{"formula": "ZrTl2", "sg": "P4/mmm", "xc": "r2SCAN", "net magnetic moment μ [μB per atom]": 0.00}
{"formula": "Ca7Cu16CoO32", "sg": "P1", "xc": "r²SCAN+U", "remark": "the magnetic order is undecided", "net magnetic moment μ [μB per atom]": 0.05}
{"formula": "Zn2PCl", "sg": "I-42d", "xc": "HSE06", "net magnetic moment μ [μB per atom]": 0.00}
{"formula": "MgAs₂O₄", "sg": "P4₂/mbc", "xc": "r2SCAN", "net magnetic moment μ [μB per atom]": 0.00}